With rev-vdW-DF2, we obtain for the surface reaction AlBrI_ads → AlI_ads + Br_ads on Al3Sc(111), Al/Sc termination a transition-state Al–Br bond length for the bond being broken of 3.19 Å, a transition-state imaginary-mode wavenumber with immobile slab atoms, sign dropped of 61 cm^-1, a Bader charge on the adsorbate in the transition state (net) of -0.75 e and a change in forward activation energy on including zero-point energy of -0.01 eV.

Calculations on the reaction AlH3Br* → AlH3* + Br* on W(110) with rev-vdW-DF2 yield a transition-state Al–Br bond length for the bond being broken of 3.10 Å, a transition-state imaginary-mode wavenumber with immobile slab atoms, sign dropped of 70 cm^-1, a Bader charge on the adsorbate in the transition state (net) of -0.54 e and a change in forward activation energy on including zero-point energy of -0.03 eV.

Calculations on the reaction AlHBr* → AlH* + Br* on Al-terminated γ-TiAl(110) with rev-vdW-DF2 yield a transition-state Al–Br bond length for the bond being broken of 3.27 Å, a transition-state imaginary-mode wavenumber with immobile slab atoms, sign dropped of 36 cm^-1, a Bader charge on the adsorbate in the transition state (net) of -0.88 e and a change in forward activation energy on including zero-point energy of -0.03 eV.